Within r2SCAN, BaOsIrB2 (Fdd2) is found to have a crystal density of 11.15 g/cm3, an E_compound − E_competing phases of 43 meV per atom, a cohesive energy per atom of 6.33 eV atom⁻¹ and a total DOS at the Fermi energy of 0.35 per eV per atom. Within r2SCAN, ReB3 (P-6m2) is found to have an enthalpy of formation of -0.32 eV atom⁻¹. Cu4TiSe4 (R3m) was studied in HSE06, where its enthalpy of formation equals -0.66 eV atom⁻¹. RbK2InAs2 (Pbcm) was studied in r²SCAN+rVV10, where its enthalpy of formation equals -0.61 eV atom⁻¹. Within r2SCAN, CsSr2LaNi8P8 (P4/nmm) is found to have an intraband plasma frequency for a-axis polarisation of 4.99 eV, a b-axis plasma frequency of 4.99 eV, a plasma frequency ωp along c of 0.19 eV and an intermediate-to-minimum plasma frequency ratio of 16.6. Within r²SCAN+rVV10, VW2B6 (R-3m) is found to have an enthalpy of formation of -0.50 eV atom⁻¹. InGa3N4 (Cm) was studied in r2SCAN, where its max. principal κL (300 K, BTE, r2SCAN) equals 94.55 W/mK. Within r2SCAN, CaScAsF2 (P63mc) (remark: without LO-TO splitting) is found to have a highest phonon wavenumber at q = 0 (without LO–TO splitting) of 467 cm⁻¹.